DFT results

Q: What does HSE06 give for extra O atom at an interstitial site near the amorphous HfO2/amorphous SiO2 interface (within amorphous HfO2, 6.0 Å off interface 1, attached to 2 O in charge state q = +2, to 3 Hf in charge state q = -2) (remark: one site in one model)?
A: The net spin magnetic moment in charge state 0 is 0.00 Bohr magnetons, the shortest bond length of the O atom, to O, charge state 0 is 1.434 Å and the partial charge of the oxygen atom from intrinsic atomic orbitals, charge state 0 is -0.42 e.